Calculated properties

| formula | symmetry | case | theory | remark | migration volume (positive if pressure raises the barrier) [Å³] | slope of the migration barrier with tensile biaxial strain in the (001) plane (minimum over orientations) [meV/%] | slope of the migration barrier with tensile biaxial strain in the (001) plane (maximum over orientations) [meV/%] | slope of the migration barrier with tensile strain under uniaxial stress along [100] (minimum over orientations) [meV/%] | slope of the migration barrier with tensile strain under uniaxial stress along [100] (maximum over orientations) [meV/%] |
|---|---|---|---|---|---|---|---|---|---|
| rock-salt TiN | Fm-3m | Sn migration by the vacancy mechanism, path: the lowest for long-range travel, on Ti's site, paired with a vacancy of Ti | RPBE | a rival form or path lies close; not checked against measurements | 7.5 | -263 | -153 | -107 | -18 |